DFT results

1. Ru(0001), with a quarter layer of O in hcp hollows (2×2), band of the umbrella of CH3 bonded to In (2 modes per cell) at the reacting site after the step InMe3 → InMe2* + Me*, 1.0 nm² cell: rev-vdW-DF2 (remark: such values missed their lab check in r2SCAN+rVV10; the product may have lower forms) harmonic wavenumber (intensity-weighted mean) 1155 cm-1